{"formula": "IrAg7", "sg": "Fm-3m", "xc": "HISS", "remark": "without LO-TO splitting", "ω_max(Γ) [cm⁻¹]": 182}
{"formula": "Li3As", "sg": "Fm-3m", "xc": "DFT (PBEsol)", "formation enthalpy [eV per atom]": -0.70, "lab value": "Li3As (P63/mmc): formation enthalpy = -340 kJ/mol"}